{"compound": "SiO2 (silicon dioxide)", "space_group": "Ima2", "system": "+1.6% (001) biaxial strain", "measured": "SiO2 (amorphous): electron mass 0.5 m_e (film, tunnelling effective mass, thermally grown thin oxide, Fowler-Nordheim tunnelling)", "method": "DFT-PBE", "me* [m₀]": 1.02}